{"formula": "diamond-cubic Ge", "case": "substitutional Mg dopant (MgGe), at the measured lattice, charge -1, spin 1/2, about Cs symmetry, nucleus: Ge with 3 Ge at 2.42 Å and 1 Mg at 2.57 Å, with the most spin", "xc": "PBEsol on HSE06 geometries", "remark": "not fully relaxed; probably depends on the cell's size; sensitive to the k-mesh; the isotropic part lacks core polarization", "isotropic hyperfine coupling A_iso of the ⁷³Ge nucleus [MHz]": -12.1, "⁷³Ge axial hyperfine parameter b (defined by A∥ = a + 2b) [MHz]": -7.17}
{"formula": "rutile GeO2", "sg": "P42/mnm", "case": "Hg on Ge's site, charge 0, spin 1, about D2h symmetry, nucleus: Ge with 6 O at 1.84 to 1.91 Å, 3.49 Å from the atom with the most spin, mean of 4 alike", "xc": "r2SCAN on HSE06 geometries", "remark": "the isotropic part lacks core polarization", "isotropic hyperfine coupling A_iso of the ⁷³Ge nucleus [MHz]": 0.49, "⁷³Ge axial hyperfine parameter b (defined by A∥ = a + 2b) [MHz]": -0.17}
{"formula": "zincblende SiGe", "sg": "F4̄3m", "case": "Ag atom occupying a Si lattice site (AgSi), an ordered alloy, charge +1, spin 1, about Cs symmetry, nucleus: Ge with 3 Si at 2.38 to 2.39 Å and 1 Ag at 2.52 Å, with the most spin", "xc": "DD-PBE0 on HSE06 geometries", "remark": "the isotropic part lacks core polarization", "isotropic hyperfine coupling A_iso of the ⁷³Ge nucleus [MHz]": -17.8, "⁷³Ge axial hyperfine parameter b (defined by A∥ = a + 2b) [MHz]": -6.78}